DFT (PBEsol) run on OH-terminated α-cristobalite SiO2(101) with 4.9 single Si-OH groups per nm², band of the Si-O stretch of OH bonded to Hf and Si (one mode per cell) at the reacting site before the step O-HfCl3* + tBuOH → O-HfCl2(OtBu)* + HCl (earlier: HfCl4 binds at O-H and loses Cl as HCl), 1.6 nm² per periodic cell finished: mean bond distance of the stretching bonds = 1.685 Å